| Formula | Space group | System | Functional | Result |
|---|---|---|---|---|
| HfZrNbN₂ | R3m | - | PBEsol | DOS within ~0.2 eV of EF 0.357 states/eV per atom; isotropic shear modulus μ (Hill approximation) 133.1 GPa; Hill Young's modulus EH 336.8 GPa; elastic tensor component C11 428.3 GPa; elastic tensor component C12 125.1 GPa; elastic tensor component C13 158.4 GPa |
| Sc2AsTe | P63/mmc | -3% biaxial strain in the (0001) plane | WC | DOS within ~0.2 eV of EF 0.523 states/eV per atom |
| Ir2TiGa | Fm-3m | - | WC | DOS within ~0.2 eV of EF 1.320 states/eV per atom; Fermi velocity averaged over the Fermi surface 1.870 10⁵ m/s |
| In₂Al₃N₄Sb | R3m | - | r2SCAN | DOS within ~0.2 eV of EF 0.115 states/eV per atom |